tetragonal La$_2$BeGa$_2$O$_7$ [P$\bar{4}$2$_1$m, tetragonal], (101) facet by r²SCAN => γ$_{surf}$ 1.18 J/m^2
chrysoberyl-type beryllium chromite, (211) facet by r2SCAN+U => γ$_{surf}$ 2.05 J/m^2
monoclinic Ag$_2$CdSiTeSe$_3$ [Cm, monoclinic], (001) facet by r2SCAN+rVV10 => γ$_{surf}$ 0.36 J/m^2
BaYCuSe3 [Cmcm], (131) surface by r2SCAN+rVV10 => γ$_{surf}$ 0.75 J/m^2